Calculated properties

LaRhIn in P-62m was studied in r2SCAN, where its formation energy equals -0.81 eV/atom. SnSi3Ge4 in I2_12_12_1 was studied in MACE-MPA-0 (machine-learned potential), where its formation energy equals 0.06 eV/atom. Ga2PAs in R3m (ordered, space group R3m, 12% unlike pairs) was studied in PET-MAD-S 1.6 (machine-learned potential), where its formation energy equals -0.47 eV/atom. Within PW91, MgSc2N2F2 in F-43m (remark: doubtful: it includes the strain energy of another functional's geometry) is found to have a formation energy of -2.52 eV/atom. Ba2FeTaO6 in P4/mmm was studied in PBE (remark: doubtful: it includes the strain energy of another functional's geometry), where its formation energy equals -2.50 eV/atom. V3CuP4O16 in Pm was studied in PBE+U, where its formation energy equals -2.50 eV/atom. Al2InGaO6 in P-3m1 was studied in SevenNet-l3i5 (machine-learned potential), where its formation energy equals -2.32 eV/atom. TaNbC2 in C2/m was studied in PBE, where its formation energy equals -0.64 eV/atom. Within rSCAN, Ni4SiGe3 in Pm (remark: doubtful: it includes the strain energy of another functional's geometry) is found to have a formation energy of -0.32 eV/atom. When PdS2 (Pbca) is measured, the formation enthalpy is -18.7 kcal/mol (298 K). PdS2 in Pbca was studied in PET-MAD-S 1.6 (machine-learned potential) (remark: doubtful: it includes the strain energy of another functional's geometry), where its formation energy equals -0.37 eV/atom. Within SCAN, Nb2Mo2CN3 in P3m1 (remark: doubtful: it includes the strain energy of another functional's geometry) is found to have a formation energy of -0.72 eV/atom. Within LDA, Ga3PAs2 in Imm2 is found to have a formation energy of -0.36 eV/atom. Within rev-vdW-DF2, GaBAsSb in R3m is found to have a formation energy of 0.22 eV/atom. Within revPBE, Si2CGe in R3m is found to have a formation energy of 0.38 eV/atom. Within PBE, Cu2GaAlO4 in P2/m is found to have a formation energy of -1.69 eV/atom. Hg3Se2Te in P3m1 was studied in r2SCAN, where its formation energy equals -0.22 eV/atom.